{"compound": "V_C + H near the SiO₂/4H-SiC interface (polar faces)", "system": "in the 4H-SiC, 3.8 Å away from interface 1 with SiO₂, Si face (0001)", "method": "TASK", "remark": "one site in one model; the same calculation in HSE06 missed its lab check", "transition level above valence band of 4H-SiC (+3/+1) [eV]": 0.30, "transition level above valence band of 4H-SiC (+1/0) [eV]": 1.70}